HSE06@PBE run on indium phosphide (InP), biaxially strained by +1.5% in the (111) plane, cell otherwise fixed finished: computed minimum direct energy gap = 1.071 eV [measured: unstrained InP (zincblende, F-43m): band gap = 1.42 eV (direct)]